When the band of the antisymmetric Si-O stretch of OH bonded to Si (mixed with the motion of the slab's own bonds; one mode per cell) on amorphous SiO2 with 2.1 OSiMe3 and 2.1 OH per nm² (1.5 nm² cell) is calculated with rev-vdW-DF2 (remark: one small patch, and a learned potential made the glass), the mean length of the stretching bonds is 1.613 Å.

We ran r2SCAN on interstitial H in amorphous InGaZnO4 of low density (5.24 g/cm³) (mean over O sites bonded to 1 Ga + 2 Zn) (remark: a learned potential made the glass; not checked against measurements) and found that its energy relative to the average O site (charge +1) is -0.18 eV.